- ordered Mg0.5Zn0.5Se (#115), Bi-on-Mg substitution (BiMg), chemically ordered alloy, elemental reservoirs (Δμi = 0 for all species): HSE06 (remark: a lower state may be missing; not checked against measurements) formation energy with Fermi level in mid gap 3.29 eV, most stable charge with Fermi level in mid gap 1 e, formation energy with Fermi level at valence band top (charge +1) 1.81 eV, formation energy with Fermi level at valence band top (charge 0) 4.13 eV, formation energy with Fermi level at valence band top (charge -1) 6.97 eV